{"formula": "TiSi2", "sg": "Cmcm", "case": "freestanding 1.14-nm-thick (110)-oriented thin film, 20 atomic planes thick, silicon outermost on each side, initially 0.40 Å from the silicon plane beneath", "xc": "r2SCAN", "relaxed d_1,2 (top layer = 1) [Å]": 0.316, "relaxed d_2,3 (top layer = 1) [Å]": 0.778, "relaxed d_3,4 (top layer = 1) [Å]": 0.471}
{"formula": "Co", "sg": "Fm-3m", "case": "free-standing 1.1 nm thick (110) film, 9 atomic layers", "xc": "PBEsol", "relaxed d_1,2 (top layer = 1) [Å]": 1.063, "relaxed d_2,3 (top layer = 1) [Å]": 1.270, "relaxed d_3,4 (top layer = 1) [Å]": 1.219}
{"formula": "NbSi2", "sg": "P6222", "case": "freestanding 2.2-nm-thick (0001)-oriented thin film, 10-atomic-layer-thick film", "xc": "r2SCAN", "relaxed d_1,2 (top layer = 1) [Å]": 2.193, "relaxed d_2,3 (top layer = 1) [Å]": 2.202, "relaxed d_3,4 (top layer = 1) [Å]": 2.196}
{"formula": "Nb3Al", "sg": "Pm-3n", "case": "freestanding 1.5-nm-thick (100)-oriented thin film, 11-layer slab, Al/Nb-terminated on both sides", "xc": "r2SCAN", "remark": "magnetic here, unlike the bulk, perhaps spuriously", "relaxed d_1,2 (top layer = 1) [Å]": 1.058, "relaxed d_2,3 (top layer = 1) [Å]": 1.423, "relaxed d_3,4 (top layer = 1) [Å]": 1.303}